Cl1 Fe1 O4 W1 [P4/nmm] by r2SCAN with spin–orbit coupling → anisotropy constant K -1.04 MJ/m³
iron digermanide [Fm-3m] by r2SCAN with spin–orbit coupling → anisotropy constant K 0.49 MJ/m³, magneto-crystalline anisotropy energy E_MCA 0.15 meV per magnetic atom
Sc2Co3Ir [P63/mmc] by r2SCAN with spin–orbit coupling → anisotropy constant K -0.53 MJ/m³, magneto-crystalline anisotropy energy E_MCA -0.095 meV per magnetic atom
Fe4 Ni15 Sn1 [P4/mmm] by r2SCAN with spin–orbit coupling → anisotropy constant K -0.14 MJ/m³, magneto-crystalline anisotropy energy E_MCA -0.011 meV per magnetic atom
Co1 Cu2 Pt9 [P4/mmm] by r2SCAN with spin–orbit coupling → anisotropy constant K 0.23 MJ/m³, magneto-crystalline anisotropy energy E_MCA 0.24 meV per magnetic atom
MnFe2 [I4/mmm] by r2SCAN with spin–orbit coupling → anisotropy constant K -1.46 MJ/m³, magneto-crystalline anisotropy energy E_MCA -0.11 meV per magnetic atom
Gd1 H1 S1 [P-6m2] by r2SCAN with spin–orbit coupling → anisotropy constant K 0.047 MJ/m³, magneto-crystalline anisotropy energy E_MCA 0.014 meV per magnetic atom
monoclinic iron(III) niobate [P2/c] by r2SCAN with spin–orbit coupling → anisotropy constant K 0.13 MJ/m³, magneto-crystalline anisotropy energy E_MCA 0.052 meV per magnetic atom
V7Co [I4/mmm] by r2SCAN with spin–orbit coupling → anisotropy constant K -0.0034 MJ/m³, magneto-crystalline anisotropy energy E_MCA -0.0021 meV per magnetic atom
TiCoSn [Pnma] by r2SCAN with spin–orbit coupling → anisotropy constant K 0.22 MJ/m³, magneto-crystalline anisotropy energy E_MCA 0.070 meV per magnetic atom
Ag1 Co2 Sc3 [P4/mmm] by r2SCAN with spin–orbit coupling → anisotropy constant K -0.030 MJ/m³, magneto-crystalline anisotropy energy E_MCA -0.0097 meV per magnetic atom
MnBPO [Pmc21] by r2SCAN with spin–orbit coupling → anisotropy constant K 0.20 MJ/m³, magneto-crystalline anisotropy energy E_MCA 0.062 meV per magnetic atom
Co3 Fe2 [C2/m] by r2SCAN with spin–orbit coupling → anisotropy constant K 0.25 MJ/m³, magneto-crystalline anisotropy energy E_MCA 0.018 meV per magnetic atom, magnetic anisotropy field H_K 0.27 T, magnetic hardness parameter κ 0.24, upper limit of the energy product 450 kJ/m³
Mn1 Pd5 Sb1 [P4/mmm] by r2SCAN with spin–orbit coupling → anisotropy constant K -0.097 MJ/m³, magneto-crystalline anisotropy energy E_MCA -0.071 meV per magnetic atom
Ag1 F4 Fe1 [Cmcm] by r2SCAN with spin–orbit coupling → anisotropy constant K 0.35 MJ/m³, magneto-crystalline anisotropy energy E_MCA 0.18 meV per magnetic atom
CrNi5Pd2 [I4/mmm] by r2SCAN with spin–orbit coupling → anisotropy constant K -0.20 MJ/m³, magneto-crystalline anisotropy energy E_MCA -0.020 meV per magnetic atom